Calculated properties

Crystal  Symmetry  Case  Theory  Remark  Result
a single Ni adatom on monolayer WS2 under 3% of biaxial tension  -  -  r2SCAN+rVV10  this method missed its lab check on barriers  lowest hopping diffusion barrier 0.886 eV
TaN  #187  WC-type structure, in shear on (11-20) along [0001], other stresses relaxed  r2SCAN meta-GGA  this method missed its lab check; in r2SCAN an instability sets in before the peak  theoretical shear strength at the first true-stress peak 37.7 GPa; theoretical shear strength normalised by the shear modulus 0.150
one rhenium atom on free-standing monolayer 1H-MoTe2 with one molybdenum vacancy  -  where it lands, in a periodic sheet of 62 atoms  HSE06+rVV10 on r2SCAN+rVV10 geometries  -  HOMO level, with the atom-side vacuum level as zero -5.09 eV; energy of the lowest unoccupied state referenced to the atom-side vacuum level -4.33 eV
CH2CH(CH2)O(ads) → CH2CH(CH)O(ads) + H(ads) on the Rh(100) surface  -  -  rev-vdW-DF2  not checked against measurements  ΔrE for separately adsorbed species 0.12 eV
AlN  -  boron replacing aluminum complexed with a nitrogen vacancy, net spin 0 μB at charge +3 and 1 μB at charge +2  HISS  -  generalised configuration coordinate offset ΔQ between the +3 and +2 charge states 2.94 amu^½ Å; largest atomic displacement between the +3 and +2 charge states 0.36 Å
InN  -  tantalum replacing indium, charge +2, no free-carrier scattering, 1e20 defects/cm³, averaged over directions  HSE06 (partly with r2SCAN force constants) + T-matrix and Boltzmann transport  the same calculation in r2SCAN missed its lab check on dopants that give free carriers; the defect's scattering is probably a little low; from a small supercell, whose images affect the defect strongly  lattice thermal conductivity at room temperature with a boundary scattering length of 20 nm 10.7 W/m·K; lattice thermal conductivity at room temperature with a boundary scattering length of 100 nm 25.0 W/m·K; lattice thermal conductivity at room temperature with a boundary scattering length of 1000 nm 48.3 W/m·K
gas-phase silylation MoCp2Cl2 + SiH4 → Mo(SiH3)Cp2Cl + HCl  -  -  ωB97M-V on a saddle from the learned potential OrbMol-v2  not checked against measurements; DFT didn't confirm this saddle  electronic energy change from the separated reactants to the transition structure on the singlet potential energy surface 144.2 kJ mol⁻¹
WF6 on GaN(10-10) with NH2 on all top Ga sites and H on all top N sites, one per site  -  coverage 1.01 per nm², intact  r2SCAN+rVV10  a bond of the surface opens  sum of the net atomic Bader charges over the adsorbate -0.64 e; vacuum level shift upon adsorption 1.82 eV
rutile SnO2  -  platinum replacing tin, net spin 1 μB at charge +1 and 0 μB at charge 0  HISS  such barriers missed their lab check, and real ones can be far lower  classical barrier to electron trapping by the defect in charge state +1, from configuration-coordinate curves 1.18 eV; Eb (Marcus), electron capture, q = +1 1.43 eV; classical h⁺ capture barrier (CCD curve crossing, q_initial = 0) 0.04 eV; hole capture barrier from Marcus theory (initial charge state 0) 0.03 eV
dissociation of adsorbed CH3CHC into CH2CHC* and H* on Si-terminated Mo5Si3(110)  -  -  r2SCAN+rVV10//rev-vdW-DF2  the same calculation in rev-vdW-DF2 missed its lab check  activation energy from the adsorbed reactant 1.22 eV
the gas-phase ligand exchange Sn(CH3)4 + GeH4 → SnH(CH3)3 + GeH3CH3  -  -  PW6B95-D3(BJ)//ωB97X-D3(BJ)  not checked against measurements  ΔrH(298 K) -3.1 kJ mol⁻¹
reaction W((CH3)3CN)2(N(CH3)2)2(g) + 6 (CH3)3CNH2(g) → W(s) + 12 CH3CH2CH3(g) + 5 N2(g)  -  -  rev-vdW-DF2  this method missed its lab check, putting depositions too far uphill  electronic contribution to the reaction energy -1.26 eV; reaction free energy at 200 °C with each gas at 1 bar -9.45 eV; reaction free energy at 300 °C with each gas at 1 bar -10.98 eV; reaction free energy at 400 °C with each gas at 1 bar -12.49 eV